First-principles data

| formula | symmetry | case | functional | remark | calculated widest gap near the Fermi level [eV] | net spin moment of the cell [μB] |
|---|---|---|---|---|---|---|
| hexagonal CsGdS$_2$ | P6$_3$/mmc, hexagonal | substitutional Bi impurity at the S site, 1-in-16 replacement | DD-r²SCANH | doubtful | 0.882 | 55 |